Compound & Case & Functional & Remark & Shift of the onset of the O K-edge absorption (relative to the same atom without the defect) [eV] & Shift of the centroid of the O K-edge absorption (relative to the same atom without the defect) [eV] \\
\hline
amorphous In-Ga-Zn-O (In:Ga:Zn = 1:4:1) & O atom (of a hydroxyl; neighbours Ga at 1.84 Å (which has 4 O), Zn at 2.05 Å (4 O); H at 0.981 Å; 0.98 Å from the defect) at interstitial H (charge +1; as a hydroxyl; nearest metals Ga at 2.4 Å, Zn at 2.5 Å, Ga at 3.1 Å, Ga at 3.2 Å and Ga at 3.3 Å) & r2SCAN with a full core hole & such values missed their lab check; a learned potential made the glass; includes a lasting rearrangement of the glass & 2.25 & 0.95 \\
amorphous In-Ga-Zn-O (In:Ga:Zn = 3:1:2) & O atom (of a hydroxyl; neighbours Zn at 2.11 Å (which has 4 O), In at 2.17 Å (5 O), In at 2.34 Å (6 O); H at 0.980 Å; 0.98 Å from the defect) at interstitial H (charge +1; as a hydroxyl; nearest metals Zn at 2.4 Å, In at 2.5 Å, Zn at 2.7 Å, In at 2.8 Å and Ga at 2.8 Å) & r2SCAN with half a core hole & such values missed their lab check; a learned potential made the glass & 2.30 & 1.11 \\